formula; method; remark; activation energy for penetration of the sheet from its lowest-energy site [eV]
Y single atom + 2 V_Se2 (adjacent columns) in free-standing 1H-MoSe2 monolayer; HSE06+rVV10 on r2SCAN+rVV10 geometries; "not checked against measurements; the highest hop lies on one face, not in the crossing; leaving the opening costs more"; 0.94